DFT results

Compound; Symmetry; Method; Energy of mixing from As and P in the R-3m structure [meV/atom]; Shear modulus (Hill average) [GPa]; Young's modulus (Hill average) [GPa]
rhombohedral AsP; R3m, rhombohedral; LDA; 49.85; 52.07; 123.2